MnRh$_2$Sn (I4/mmm) by PBEsol -> formation enthalpy -0.41 eV per atom
YZnSn2 (P4/nmm), +0.5% biaxial strain in the (001) plane by r2SCAN (remark: without LO-TO splitting) -> highest-frequency Γ mode without LO–TO splitting 179 cm⁻¹
ordered Cd$_{0.25}$Zn$_{0.75}$Te (P3m1) by PBEsol -> average volume per atom 29.4 Å3/atom
K$_2$SrCd$_2$S$_4$ (C2/m) by PBEsol -> average volume per atom 26.7 Å3/atom
MnPSe (Pmn2$_1$) by r2SCAN -> average volume per atom 14.5 Å3/atom
Ac$_4$Se$_3$STe$_2$ (Cm), uniaxial strain ∥ [010]: +1%, transverse dimensions constant by HSE06 -> theoretical smallest direct gap 3.040 eV
ScSbF$_6$ (C2/m) by PBEsol -> static dielectric constant 14.6
TiAuIn (F-43m) by mTASK -> electron band mass 0.78 m_e